Task: estimate the SevenNet-l3i5 (machine-learned potential) result for ordered Cs0.5Rb0.5LiS [P4mm].
Answer: lowest zone-center optical phonon frequency (negative if imaginary) 60.38 1/cm

Task: estimate the PET-OMat-S (machine-learned potential) result for Ga4NAs2P [R3m].
Answer: lowest zone-center optical phonon frequency (negative if imaginary) 49.01 1/cm

Task: estimate the r²SCAN result for CrB-type VB [Cmcm].
Answer: lowest zone-center optical phonon frequency (negative if imaginary) 283.5 1/cm

Task: estimate the HISS result for NbGeP [P4/nmm].
Answer: lowest zone-center optical phonon frequency (negative if imaginary) 117.2 1/cm

Task: estimate the r²SCAN result for Rb4AgH5 [R-3m].
Answer: lowest zone-center optical phonon frequency (negative if imaginary) -441.1 1/cm, direction-averaged optical dielectric constant 3.897 and polarization-averaged long-wavelength refractive index 1.974

Q: What does r²SCAN give for TaCuSi2 [P4/nmm]?
A: The lowest zone-center optical phonon frequency (negative if imaginary) is 108.7 1/cm.

Task: estimate the r²SCAN result for ordered Sn0.25Si0.75 [P-4m2].
Answer: lowest zone-center optical phonon frequency (negative if imaginary) 107.9 1/cm

Task: estimate the PBEsol result for CaPdO3 [P6322].
Answer: lowest zone-center optical phonon frequency (negative if imaginary) 103.6 1/cm, direction-averaged optical dielectric constant 5.480, polarization-averaged long-wavelength refractive index 2.341 and linear birefringence (e-ray index minus o-ray index) 0.707

Q: What does MACE-MPA-0+D3(BJ) (machine-learned potential) give for SrMg2TeO6 [R-3]?
A: The lowest zone-center optical phonon frequency (negative if imaginary) is 106.3 1/cm.

Q: What does r²SCAN give for Na2MgSiTe4 [I-42m] (on the lattice of Na2MgSiSe4)?
A: The lowest zone-center optical phonon frequency (negative if imaginary) is 70.40 1/cm.

Q: What does HSE06 give for SrCuSn [P4/nmm]?
A: The lowest zone-center optical phonon frequency (negative if imaginary) is 48.90 1/cm.

Task: estimate the PBEsol result for ordered In0.5GaAl0.5O3 [R-3] (at 2.5 GPa).
Answer: lowest zone-center optical phonon frequency (negative if imaginary) 114.2 1/cm, average κL at 300 K 7.945 W m⁻¹ K⁻¹, in-plane (⊥ c) lattice thermal conductivity at 300 K 8.402 W m⁻¹ K⁻¹ and orientation-averaged phonon thermal conductivity at 300 K for isotopically pure material 7.961 W m⁻¹ K⁻¹

Task: estimate the PBEsol result for In4Te3 [R-3m].
Answer: lowest zone-center optical phonon frequency (negative if imaginary) 47.43 1/cm

Task: estimate the r²SCAN result for ZrSiC2 [P3m1] (at 5 GPa).
Answer: lowest zone-center optical phonon frequency (negative if imaginary) 175.4 1/cm, average κL at 300 K 44.57 W m⁻¹ K⁻¹, in-plane (⊥ c) lattice thermal conductivity at 300 K 52.42 W m⁻¹ K⁻¹, lattice thermal conductivity κL along c at 300 K 28.86 W m⁻¹ K⁻¹ and orientation-averaged phonon thermal conductivity at 300 K for isotopically pure material 47.59 W m⁻¹ K⁻¹

Q: What does r²SCAN give for Al3BN2P2 [Cm] (on the lattice of Al3BN2As2)?
A: The lowest zone-center optical phonon frequency (negative if imaginary) is 168.8 1/cm.

Task: estimate the PBEsol result for Ag2HgGeS2Te2 [C2] (-3% uniaxial strain along [010]).
Answer: lowest zone-center optical phonon frequency (negative if imaginary) 23.94 1/cm

Experiment gives unstrained B (phase not stated) a thermal conductivity of 27 W/(m K) (crystalline) and a thermal conductivity of 27 W/(m K) (300 K). Experiment gives unstrained B (β, R-3m) a thermal conductivity of 0.27 W/(cm K), or 27 W/(m K) (single crystal, 290 K, averaged over crystal directions).
Task: estimate the PBEsol result for α-B [R-3m] (-0.75% uniaxial strain along [11-20]).
Answer: lowest zone-center optical phonon frequency (negative if imaginary) 488.9 1/cm, average κL at 300 K 117.8 W m⁻¹ K⁻¹, in-plane (⊥ c) lattice thermal conductivity at 300 K 93.54 W m⁻¹ K⁻¹, lattice thermal conductivity κL along c at 300 K 166.2 W m⁻¹ K⁻¹ and orientation-averaged phonon thermal conductivity at 300 K for isotopically pure material 137.0 W m⁻¹ K⁻¹

Task: estimate the PET-OMat-S (machine-learned potential) result for CaCu2 [Imma].
Answer: lowest zone-center optical phonon frequency (negative if imaginary) 97.23 1/cm

Task: estimate the r²SCAN result for ordered Sc0.2In0.4Ga0.4N [R3m].
Answer: lowest zone-center optical phonon frequency (negative if imaginary) 54.36 1/cm

Task: estimate the PET-MAD-S 1.6 (machine-learned potential) result for PbGe4C [P3m1].
Answer: lowest zone-center optical phonon frequency (negative if imaginary) 31.86 1/cm

Q: What does r²SCAN give for WNi3In2 [P4/mmm]?
A: The lowest zone-center optical phonon frequency (negative if imaginary) is 81.23 1/cm.

Q: What does r²SCAN give for HfVSn [I4/mmm]?
A: The lowest zone-center optical phonon frequency (negative if imaginary) is 75.82 1/cm.

Q: What does r²SCAN give for ordered In0.5Ga0.25Al0.25P [Pm] (-3% uniaxial strain along [010])?
A: The lowest zone-center optical phonon frequency (negative if imaginary) is 54.22 1/cm.

Q: What does PBEsol give for VCr2 [Fd-3m]?
A: The lowest zone-center optical phonon frequency (negative if imaginary) is 209.9 1/cm.

Task: estimate the SevenNet-l3i5 (machine-learned potential) result for Ni8AgAu [P2/m].
Answer: lowest zone-center optical phonon frequency (negative if imaginary) 16.14 1/cm

Task: estimate the r²SCAN result for A15 Zr3Au [Pm-3n].
Answer: lowest zone-center optical phonon frequency (negative if imaginary) 88.73 1/cm

Q: What does PBEsol give for CsKSe [P4/nmm]?
A: The lowest zone-center optical phonon frequency (negative if imaginary) is 41.59 1/cm, the direction-averaged optical dielectric constant is 3.929, the polarization-averaged long-wavelength refractive index is 1.982 and the linear birefringence (e-ray index minus o-ray index) is 0.055.

Task: estimate the PET-OMat-S (machine-learned potential) result for Ag2CdSnS2Se2 [Fmm2].
Answer: lowest zone-center optical phonon frequency (negative if imaginary) 35.18 1/cm

Task: estimate the PBEsol result for NiAuBi3 [P21/m] (+6.75% shear strain between [010] and [001]).
Answer: lowest zone-center optical phonon frequency (negative if imaginary) 29.49 1/cm

Q: What does LDA give for CdRhNiIn [F-43m]?
A: The lowest zone-center optical phonon frequency (negative if imaginary) is 136.0 1/cm.

Q: What does HSE06 give for PtPdSi4 [P4/mmm] (at 15 GPa)?
A: The lowest zone-center optical phonon frequency (negative if imaginary) is 84.59 1/cm.

Q: What does LDA give for SrPbS2 [R-3m]?
A: The lowest zone-center optical phonon frequency (negative if imaginary) is 72.27 1/cm.